First-principles data

formula; space group; functional; minimum yttrium–gold bond distance d_min [Å]; minimum yttrium–ruthenium bond distance d_min [Å]
Y8RuAu2; C2/m; DFT (r2SCAN); 2.85; 2.90